Computed values

* Ti$_3$FeRh$_2$ (space group P4/mmm), using the Zr$_3$FeRh$_2$ cell parameters: DFT-PBEsol magnetization M 0.14 μB/atom
* Fr2MnI2Cl4 (space group I4/mmm), -0.5% biaxial strain in the (001) plane: TASK magnetization M 0.33 μB/atom
* MoFe$_2$Al (space group Fm-3m): DFT-r2SCAN (remark: not the ground state; doubtful) magnetization M 0.84 μB/atom
* CeScSi (space group I4/mmm), under biaxial strain of -3% in the (001) plane, other dimensions fixed: r²SCAN+SOC magnetization M 0.59 μB/atom
* MnCu$_2$Ga (space group P4/mmm): DFT-PBEsol (remark: not the ground state) magnetization M 0.59 μB/atom
* Fe$_3$Ga (space group Immm), +2% uniaxial deformation along [010], cell otherwise fixed: SCAN magnetization M 1.92 μB/atom
* Ag2CrO2 (space group P-3m1): r²SCAN+rVV10 magnetization M 0.55 μB/atom
* SrRuTeO6 (space group P312), at 20 GPa: TPSSh magnetization M 0.22 μB/atom
* VTe2 (space group P-6m2): r²SCAN+rVV10 magnetization M 0.33 μB/atom
* NbRhCoNi$_3$ (space group R3m): DFT-r2SCAN (remark: not the ground state) magnetization M 0.53 μB/atom
* Zn$_3$Pt$_6$CoNi$_2$ (space group C2/m), using the Mg$_3$Pt$_6$CoNi$_2$ cell parameters: GAM (remark: doubtful: it relaxed to a cell whose proportions differ from the given one's by over 8%) magnetization M 0.38 μB/atom
* K$_2$MoCl$_4$Br$_2$ (space group I4/mmm): DFT-r2SCAN magnetization M 0.22 μB/atom